First-principles data

| formula | symmetry | case | theory | remark | me* [m₀] |
|---|---|---|---|---|---|
| tetragonal ScHF2 | P4/mmm | - | DFT-PBE | doubtful | 2.02 |
| ZrHfSe4 | - | 2D sheet, uniaxially strained by +2% along a shortest lattice vector | rVV10 | - | 0.29 |